Simulation summary

Within r²SCAN+rVV10 with HSE06 band edges, cubic Ca3SnO(100) on tetragonal NiF2(100) is found to have a valence-band offset (Ca3SnO minus NiF2) of 4.80 eV and a conduction-band offset (Ca3SnO minus NiF2) of -0.95 eV. cubic GaAs(110) on tetragonal InGaP2(100) [zincblende (110)], fit 3 was studied in HSE (remark: this method missed its lab check), where its valence-band offset (GaAs minus InGaP2) equals 0.34 eV and its conduction-band offset (GaAs minus InGaP2) equals -0.11 eV. Experiment gives the interface of GaAs with Ga0.5In0.5P a conduction band offset of 0.03 eV (in size). Experiment gives the interface of In0.5Ga0.5P with GaAs a valence band offset of 0.24 eV (in size, capacitance profiling). F-43m GaP(110) on I-42d CuAlS2(110) was studied in r²SCAN+rVV10 with dielectric-dependent hybrid r²SCAN band edges (remark: not checked against measurements), where its valence-band offset (GaP minus CuAlS2) equals 0.66 eV and its conduction-band offset (GaP minus CuAlS2) equals -0.47 eV. Within r²SCAN+rVV10 with HSE06 band edges, rhombohedral Ba3W2O9(01-12) on monoclinic Cu2GeS3(010) is found to have a valence-band offset (Ba3W2O9 minus Cu2GeS3) of -3.11 eV and a conduction-band offset (Ba3W2O9 minus Cu2GeS3) of 0.59 eV. chalcopyrite MgGeP2(100) on chalcopyrite MgGeAs2(100), fit 3 was studied in r²SCAN+rVV10 (remark: not checked against measurements), where its valence-band offset (MgGeP2 minus MgGeAs2) equals -0.40 eV and its conduction-band offset (MgGeP2 minus MgGeAs2) equals 0.07 eV. Within r²SCAN+rVV10 with HSE06 band edges, I-42d MgSiAs2(001) on I-42m Cu2CdGeSe4(001) is found to have a valence-band offset (MgSiAs2 minus Cu2CdGeSe4) of 0.65 eV and a conduction-band offset (MgSiAs2 minus Cu2CdGeSe4) of 1.57 eV. Within r²SCAN+rVV10 with HSE06 band edges, P63mc ZnO(11-20) on Cmcm Ta3N5(110) is found to have a valence-band offset (ZnO minus Ta3N5) of -0.71 eV and a conduction-band offset (ZnO minus Ta3N5) of -0.42 eV. Fm-3m GeTe(110) on P21/m PbTi3O7(100) was studied in r²SCAN+rVV10 with HSE06 band edges, where its valence-band offset (GeTe minus PbTi3O7) equals 2.23 eV and its conduction-band offset (GeTe minus PbTi3O7) equals -0.77 eV. rhombohedral RbErS2(0001) on cubic MgTe2(110) was studied in r²SCAN+rVV10 with HSE06 band edges (remark: 4f levels left out), where its valence-band offset (RbErS2 minus MgTe2) equals 0.07 eV and its conduction-band offset (RbErS2 minus MgTe2) equals 1.49 eV. tetragonal ZrO2(101) on monoclinic AlNbO4(001) was studied in r²SCAN+rVV10 with HSE06 band edges, where its valence-band offset (ZrO2 minus AlNbO4) equals -0.16 eV and its conduction-band offset (ZrO2 minus AlNbO4) equals 0.41 eV. Within r²SCAN+rVV10 with dielectric-dependent hybrid r²SCAN band edges, tetragonal InGaP2(001) [zincblende (100)] on tetragonal ZnGeAs2(100), fit 3 (remark: not checked against measurements) is found to have a valence-band offset (InGaP2 minus ZnGeAs2) of -0.51 eV and a conduction-band offset (InGaP2 minus ZnGeAs2) of 0.41 eV. Within r²SCAN+rVV10 with HSE06 band edges, orthorhombic YCuS2(100) on orthorhombic InGaN2(010) [wurtzite (10-10)] is found to have a valence-band offset (YCuS2 minus InGaN2) of 0.66 eV and a conduction-band offset (YCuS2 minus InGaN2) of 1.72 eV.